First-principles data

[DFT-HSE06] CsKTi2O12I2 (C2): shortest distance from K to its first shell of neighbours = 2.907 Å, longest distance from K to its first shell of neighbours = 2.984 Å
[DFT-PBEsol] KNaTa2O6 (Amm2), biaxially strained by -1.5% in the (100) plane (remark: doubtful): shortest distance from K to its first shell of neighbours = 2.765 Å